Simulation summary

Formula & System & Method & Remark & Result \\
\hline
an O vacancy in amorphous In-Ga-Zn oxide (In:Ga:Zn = 4:2:3) & - & HSE06 & a learned potential made the glass; not checked against measurements & standard deviation across sites of the minimum activation energy for a single vacancy jump, in the +2 charge state 0.28 eV \\
zeta-Nb2O5 & La on the Nb site (La_Nb), μ_i = μ_i(pure element) for every species & r2SCAN with HSE06 band edges & not converged with the cell's size; not checked against measurements & formation energy with the Fermi level at midgap 1.96 eV; defect charge state q (E_F at midgap) -2 e \\